compound	symmetry	system	functional	remark	result
hydroxylated (1̄11) surface of monoclinic ZrO₂, with 4.5 bridging OH groups per nm²	-	reaction O-H* + MoO2Cl2 → O-MoO2Cl* + HCl at a full inhibitor layer of bis(dimethylamino)dimethylsilane (bound by SiMe2(NMe2)2 + H* → SiC4H12N* + C2H7N; 2.3 per nm²), simulation cell cross-section 1.33 nm²	rev-vdW-DF2//r2SCAN+rVV10	not checked against measurements; an unconfirmed saddle; the reference layer relaxed to a lower form	transition-state energy (relative to the separated reactants) 1.73 eV; activation barrier (from the adsorbed state) 2.01 eV; shift of the transition-state energy by the inhibitor (inhibited less uninhibited surface, each at its best site) 3.44 eV
atomic H adsorbed on Ru(0001) precovered with 1.3 (EtCp) per nm²	-	1.59 nm² cell	rev-vdW-DF2	this method missed its lab check on clean surfaces	formation energy (against H2(g)) -0.57 eV
amorphous SiO2 with 4.1 OH per nm²	-	AlCl3 adsorbed on a full inhibitor layer of (dimethylamino)trimethylsilane (bound by SiMe3(NMe2) + H* → SiC3H9* + C2H7N; 2.8 per nm²), 1.45 nm² cell, gas at 10 Pa	transition-state theory on ωB97M-V//r2SCAN+rVV10	not checked against measurements; one patch of a glass that a learned potential made; the slab has a lower form; with estimated vibrations	log10 of the equilibrium fractional coverage by the intact molecule, ignoring reactions (250 °C) -5.2
Sn substituting for one Ir atom at a depth of 0.6 Å in Si-terminated IrSi(011)	-	c > a > b cell setting, Sn does not stay on the site when relaxed	BEEF-vdW on rescaled rev-vdW-DF2 geometries	the same calculation in rev-vdW-DF2 missed its lab check on pure metals; metastable, as the impurity lies lower away from the site	substitution energy (Sn taken from solid α-Sn, Ir returned to solid Ir) 0.43 eV
amorphous In-Zn oxide (In:Zn = 1:2)	-	Zn atom (bonded to 4 O; 3.98 Å from the defect) at an O vacancy holding two H (charge +2; as one H on metal and a hydroxyl; the missing O was bonded to 2 In and 2 Zn; nearest metals Zn at 2.0 Å, In at 2.1 Å, In at 2.6 Å, Zn at 3.0 Å and Zn at 3.0 Å)	r²SCAN	not checked against measurements; a learned potential made the glass; without the cell's charged background, about 0.2 eV higher per unit of positive charge; with the core hole its sign may differ	initial-state Zn 1s binding-energy shift (relative to its element's mean in the defect-free film) 0.03 eV; initial-state Zn 1s binding-energy shift (relative to the same atom without the defect) 0.03 eV
AlN(10-10), with one NH2 on each top Al and one H on each top N, after replacing 4.3 NH2 per nm² by Cl	-	0.93 nm^2 surface supercell	HSE06//r2SCAN+rVV10	-	highest occupied level of the slab's upper half (relative to vacuum) -6.78 eV; lowest unoccupied level of the slab's upper half (relative to vacuum) -1.28 eV
cubic boron monoarsenide	No. 216	La on the B site, charge state 0, optimized geometry with off-center La, 1E20 defects/cc	r2SCAN + T-matrix and Boltzmann transport	this method missed its lab check; rough, as an atom is too loosely held to be harmonic; its structure depends on the supercell's size	mean phonon-defect scattering rate from the mass change alone (1.5 THz) 0.89 ns⁻¹; mean phonon-defect scattering rate from the mass change alone (2 THz) 3.9 ns⁻¹; mean phonon-defect scattering rate from the mass change alone (3 THz) 71 ns⁻¹; mean phonon-defect scattering rate from the mass change alone (4 THz) 130 ns⁻¹; mean phonon-defect scattering rate from the mass change alone (6 THz) 38 ns⁻¹; mean phonon-defect scattering rate from the mass change alone (8 THz) 60 ns⁻¹
solid Zr(hmds)2Cl2	-	molecular crystal, space group P212121, 4 formula units per primitive cell, hypothetical packing copied from the Ti analogue	r2SCAN+rVV10//rev-vdW-DF2	the same calculation in rev-vdW-DF2 missed its lab check on differences between like compounds; the real compound may be bridged, and far less volatile	static sublimation energy (no vibrations) 117.0 kJ/mol; sublimation enthalpy at 298 K (estimated as the static energy minus 2RT) 112.1 kJ/mol
Σ43 (761)[-111] symmetric tilt grain boundary in bcc W	-	-	r2SCAN + Landauer transport	this method missed its lab check	specific resistance 1.03 fΩ m²; mean electron reflection probability 45.6 %; Landauer conductance per area 0.4416 ×10¹⁵ S/m²
w-Al₀.₆₇Sc₀.₃₃N:La with La at 8.33% of cation sites	-	(0001)-oriented film at +2% epitaxial strain, biaxial, one Al₂₈Sc₁₆La₄N₄₈ special quasirandom structure, uniform switching through the hexagonal layered (h-BN-type) phase	r2SCAN+rVV10	this method missed its lab check; real films switch at far lower fields	intrinsic coercive field from the path's steepest slope (forward) 19.3 MV/cm; intrinsic coercive field from the path's steepest slope (backward) 20.3 MV/cm
bare Cu(111)	-	reaction [C4H9S]* + RuCp2 → C5H5* + [C4H9S]Ru(C5H5) (RuCp2 = bis(cyclopentadienyl)ruthenium) at a full inhibitor layer of butanethiol (bound by BuSH → C4H9S* + ½ H2; 6.1 per nm²), less one molecule per cell,, 1.48 nm² cell	r2SCAN+rVV10	not checked against measurements; from a constrained structure, not a true saddle; the products lie above the transition state; the top may be a constrained point on the way into the layer	transition-state energy (relative to the separated reactants) 2.11 eV
a-In–Ga–Zn–O with cation ratio In:Ga:Zn = 2:2:1	-	O atom (bonded to 1 In, 1 Ga and 2 Zn; 3.76 Å from the defect) at interstitial H (charge +1; as a hydroxyl; nearest metals In at 2.6 Å, In at 2.8 Å, In at 2.9 Å, In at 3.0 Å and Ga at 3.1 Å)	HSE06 on r2SCAN geometries	such values missed their lab check; a learned potential made the glass	quadrupole coupling C_Q of ¹⁷O 2.46 MHz
the reaction Al(Cp)* → Al* + (Cp)* on Al/Rh-terminated RhAl(110)	-	-	RPBE//rev-vdW-DF2	this method puts whole depositions too far uphill	reaction energy (each species adsorbed separately) 1.34 eV
gaseous Si(tBu)(NMe2)3	-	-	PBE0-D3(BJ)	-	Si-C distance (centre to ligand) 1.918 Å; Si-N distance (centre to ligand) 1.727 Å; intrinsic atomic orbital charge on the central Si 1.39 e; Bader charge on the central Si 3.06 e
zinc-blende carborundum	-	Hf on the C site, 1×10²⁰ cm⁻³ defects in the +2 charge state, Hf displaced on relaxation into an interstitial–vacancy-like pair, without phonon–carrier scattering	PBEsol (partly with r2SCAN force constants) + T-matrix and Boltzmann transport	the same calculation in r2SCAN missed its lab check on dopants that give free carriers; the defect's scattering is probably a little low; may not be converged in the phonon mesh; from a small supercell, whose images affect the defect strongly	lattice thermal conductivity at 300 K (with only the defect's force-constant change) 173 W/(m K)
zinc-blende GaP	F-43m	vacancy of Ga, charge -1, spin 1, about C3v symmetry	r2SCAN on HSE06 geometries	-	net spin on all the Ga atoms 0.16 electrons; net spin on all the P atoms 1.84 electrons